Task: estimate the r²SCAN result for an O atom (bonded to 2 In, 1 Ga and 1 Zn; 3.05 Å from the defect) at an O vacancy (charge +2; the missing O was bonded to 1 In and 2 Ga; nearest metals Ga at 2.2 Å, In at 2.5 Å, Ga at 2.7 Å, Ga at 3.2 Å and In at 3.7 Å) in amorphous InGaZnO4 (cooled at 3 K/ps) (remark: such values missed their lab check; a learned potential made the glass; includes a lasting rearrangement of the glass; the sign means little, as η is near 1).
Answer: ¹⁷O quadrupolar coupling constant C_Q 3.00 MHz and EFG asymmetry parameter η 0.94